HfO₂ with a BaCr metal gate
functional: r2SCAN
remark: a learned potential made the glass
work function of the parted electrode: 2.539 eV
unrelaxed work of separation: 2.863 J/m²

crystalline W3TiN4 on amorphous HfSiO4 with 7 O/nm² between them
functional: r2SCAN
remark: a learned potential made the glass
work function of the parted electrode: 6.116 eV

HfO₂ with a crystalline NbAlN₂ metal gate, with 7 interfacial O atoms per nm²
functional: r2SCAN
remark: a learned potential made the glass
work function of the parted electrode: 6.011 eV

HfO₂ with a largely disordered Mg₃V metal gate, with 2 interfacial O atoms per nm²
functional: r2SCAN
remark: a learned potential made the glass
work function of the parted electrode: 3.652 eV
unrelaxed work of separation: 2.779 J/m²

HfO₂ with a BiNi metal gate
functional: r2SCAN
remark: a learned potential made the glass
work function of the parted electrode: 4.025 eV
unrelaxed work of separation: 0.175 J/m²

HfO₂ with a largely disordered ZnZr metal gate, with 4.5 interfacial O atoms per nm²
functional: r2SCAN
remark: a learned potential made the glass
work function of the parted electrode: 4.007 eV

Al₂O₃ with a crystalline NiW metal gate, with 4.5 interfacial O atoms per nm²
functional: r2SCAN
remark: a learned potential made the glass
work function of the parted electrode: 5.166 eV
unrelaxed work of separation: 2.184 J/m²

HfO₂ with a CrRh metal gate
functional: r2SCAN
remark: a learned potential made the glass
work function of the parted electrode: 4.270 eV
unrelaxed work of separation: 2.489 J/m²

largely disordered BeHf on amorphous ZrO2 with 4.5 O/nm² between them
functional: r2SCAN
remark: a learned potential made the glass
work function of the parted electrode: 3.689 eV

HfO₂ with a Co₃V metal gate
functional: r2SCAN
remark: a learned potential made the glass
work function of the parted electrode: 4.211 eV
unrelaxed work of separation: 2.458 J/m²

Al₂O₃ with a crystalline Ni₃Ta metal gate
functional: r2SCAN
remark: a learned potential made the glass
work function of the parted electrode: 4.366 eV
unrelaxed work of separation: 2.826 J/m²

crystalline Zr3VN4 on amorphous HfO2 with 2 O/nm² between them
functional: r2SCAN
remark: a learned potential made the glass
work function of the parted electrode: 4.438 eV
unrelaxed work of separation: 3.728 J/m²

Al₂O₃ with a crystalline Nb₃Tl metal gate, with 4.5 interfacial O atoms per nm²
functional: r2SCAN
remark: a learned potential made the glass
work function of the parted electrode: 4.481 eV
unrelaxed work of separation: 1.982 J/m²

Al₂O₃ with a NiZr metal gate
functional: r2SCAN
remark: a learned potential made the glass
work function of the parted electrode: 3.414 eV
unrelaxed work of separation: 3.001 J/m²

crystalline Mo3Ta on amorphous HfO2 with 2 O/nm² between them
functional: r2SCAN
remark: a learned potential made the glass
work function of the parted electrode: 4.825 eV
unrelaxed work of separation: 2.827 J/m²

ZrO₂ with a crystalline TaWN₂ metal gate, with 2 interfacial O atoms per nm²
functional: r2SCAN
remark: a learned potential made the glass
work function of the parted electrode: 5.650 eV
unrelaxed work of separation: 1.992 J/m²